According to DFT-r2SCAN, PbTiGeO5 (#15) (P = 8 GPa) has a change in volume of -5.647 %.